O vacancy near the interface of SiO2 on the polar faces of 4H-SiC, depth 5.0 Å from interface 1 into amorphous SiO2, 4H-SiC Si face (0001)
functional: TASK
remark: one site in one model; shallow levels aren't counted
stable charge state q for all Fermi levels in the 4H-SiC gap: 0.00 e